Simulation summary

Task: estimate the r2SCAN+rVV10 result for a ferroelectric o-phase (Pca21) Hf0.5Zr0.5O2 (001) layer between two grounded W (110) contacts (8 cation planes thick, ordered alloy, bcc W strained to fit the film, abrupt single-domain model, polarization counted from cubic fluorite, with Nb in place of the metal of the electrode's first plane at its top interface, polarized toward the top interface, at the interface that the polarization points away from) (remark: not checked against measurements).
Answer: interfacial O–W contact density (O in the film, W in the electrode) 18.9 per nm², closest O(film)···W(electrode) contact 2.07 Å, mean separation of film O and electrode W atoms in contact across the interface 2.18 Å, interfacial Zr–W contact density (Zr in the film, W in the electrode) 13.9 per nm², closest Zr(film)···W(electrode) contact 2.93 Å and mean separation of film Zr and electrode W atoms in contact across the interface 3.40 Å

Q: What does r2SCAN+rVV10 give for a ferroelectric o-phase (Pca21) HfO2 (001) layer between two grounded W (110) contacts (8 cation planes thick, bcc W strained to fit the film, abrupt single-domain model, polarization counted from cubic fluorite, with 1/2 O added and 1/2 H added for each outermost cation at its top interface, polarized toward the top interface, at the interface that the polarization points away from) (remark: not checked against measurements)?
A: The interfacial O–W contact density (O in the film, W in the electrode) is 19.1 per nm², the closest O(film)···W(electrode) contact is 2.06 Å, the mean separation of film O and electrode W atoms in contact across the interface is 2.18 Å, the interfacial Hf–W contact density (Hf in the film, W in the electrode) is 28.0 per nm², the closest Hf(film)···W(electrode) contact is 2.92 Å and the mean separation of film Hf and electrode W atoms in contact across the interface is 3.43 Å.